Formula, Symmetry, Theory, Density of states within about 0.2 eV of the Fermi energy [states/eV per atom]
CsZrCl3, "P63/mmc, No. 194", GGA-PBE, 0.451